First-principles data

Formula	Space group	System	observed	Functional	Result
wurtzite InP	P63mc	-	InP (F-43m): shear modulus 33 GPa, Young's modulus 86 GPa	AM05	modulus of rigidity (Hill average) 32.17 GPa; aggregate Young's modulus Y (VRH) 82.62 GPa; elastic stiffness constant C11 110.3 GPa; elastic stiffness constant C12 45.74 GPa; elastic stiffness constant C13 33.92 GPa
BeZnSe2	P3m1	+1.5% shear deformation between [1-100] and [0001]	-	GGA-PBE	calculated minimum direct band gap 2.301 eV
NbVO5	Cm	-1.2% (001) biaxial strain	-	r²SCAN	m_e* 1.68 m₀
B3AlP2Sb2	Amm2	-	-	GGA-PBE	density of states N(E) averaged over approximately E_F ± 0.2 eV 0.158 states/eV per atom